First-principles data

Crystal  Symmetry  System  Theory  Average distance between the defect Li atom and 2 neighboring N atoms [Å]
wurtzite GaN  P63mc  Li on Ga's site, charge 0, Cs but nearly C3v symmetry  PBEsol at r²SCAN's lattice  1.995